First-principles data

- Mo₃Si [#223], S trapped at a vacancy of Si, S adjacent to 12 Mo: PBEsol on rescaled r2SCAN geometries (remark: not checked against measurements) ZPE-uncorrected E_bind(S_i–vacancy) with attraction taken as positive 6.98 eV, trapping energy of interstitial sulfur at the vacancy (positive if trapping is favourable, including r2SCAN zero-point energy) 7.02 eV
- AlTiN₂ [#141], S trapped at a vacancy of Ti, S-N coordination number 2, one Al leaves its site to form the antisite Al_Ti: r2SCAN+rVV10 on rescaled r2SCAN geometries (remark: not checked against measurements; the small cell strains the interstitial, raising its energy; the lone vacancy reconstructs, with one Al atom moved from its own site to a site of Ti) ZPE-uncorrected E_bind(S_i–vacancy) with attraction taken as positive 1.49 eV, trapping energy of interstitial sulfur at the vacancy (positive if trapping is favourable, including r2SCAN zero-point energy) 1.49 eV
- WSi2 [I4/mmm], S trapped at a vacancy of Si, S next to 5 W and 9 Si: PBEsol on rescaled r2SCAN geometries (remark: not checked against measurements) ZPE-uncorrected E_bind(S_i–vacancy) with attraction taken as positive 6.94 eV, trapping energy of interstitial sulfur at the vacancy (positive if trapping is favourable, including r2SCAN zero-point energy) 6.98 eV